Computed values

## clean monoclinic HfO2(-111) slab, O atom (bonded to C; 5.3 Å above the adsorbate-free surface's top heavy atom) of intact adsorbed Mo(CO)6, 0.76 nm⁻² coverage
PBEsol ΔSCF on r2SCAN+rVV10 geometries results
remark: its lab check passed, but had no case like this
oxygen 1s ionisation energy referred to the adsorbate-free surface's vacuum level after calibration against a single measured line: 537.88 eV
O 1s binding energy shift relative to the substrate peak: 2.23 eV

## α-cristobalite SiO2(101) surface with 4.9 single silanol groups per nm², O atom (in a molecule with no bond to the surface; bonded to C; accepting 2 H bonds from O) of intact adsorbed MeCHO, 0.61 nm⁻² coverage
PBEsol ΔSCF on r2SCAN+rVV10 geometries results
remark: its lab check passed, but had no case like this; at best metastable, as a reacted form is lower; less sure, as electrons probably drifted into a level that the hole pulls down
oxygen 1s ionisation energy referred to the adsorbate-free surface's vacuum level after calibration against a single measured line: 538.95 eV
O 1s binding energy shift relative to the substrate peak: 1.01 eV

## bare α-Al2O3(1-102), surface O atom (bonded to 4 Al; 2.1 Å below the surface's top heavy atom; one of 10 alike)
PBEsol ΔSCF on r2SCAN+rVV10 geometries results
O 1s XPS binding energy on the vacuum scale with single-line experimental calibration: 536.25 eV
O 1s binding energy shift relative to the substrate peak: 0.12 eV